Calculated properties

B diffusion along the coincidence interface of Cu(111) with Ti-terminated TiN(111), matched at 4:3 surface cells, rotated by 30°, TiN strained by -2.4% and -2.4%; r2SCAN meta-GGA (remark: this method missed its lab check; an idealized interface); boron interstitial migration energy in the [-101] direction: 0.82 eV; boron interstitial migration energy in the [1-21] direction: 0.82 eV